Compound, Space group, System, Functional, Remark, Oxygen-17 hyperfine interaction tensor eigenvalue closest to zero [MHz], ¹⁷O principal hyperfine coupling constant (middle by magnitude) [MHz], ¹⁷O HFC principal value A_ii (greatest in magnitude) [MHz], Core spin-polarisation contribution to A_iso(¹⁷O) [MHz]
monoclinic HfO2, "P21/c, monoclinic", "P incorporated on the Hf sublattice (PHf), charge 0, spin 1/2, about C1 symmetry, nucleus: O with 1 P at 1.57 Å and 2 Hf at 2.21 to 2.29 Å, 1.57 Å from the atom with the most spin", HSE06 hybrid DFT, this charge is never the stable one, -30.9, -32.4, -77.0, 11.0
alpha-quartz SiO2, -, "vacancy-vacancy pair (VO–VO), charge -1, spin 1/2, about C2 symmetry, nucleus: O with 2 Si at 1.59 to 1.68 Å, 1.68 Å from the atom with the most spin, mean of 2 alike", HSE06 hybrid DFT, -, 2.76, 5.75, 6.06, 0.52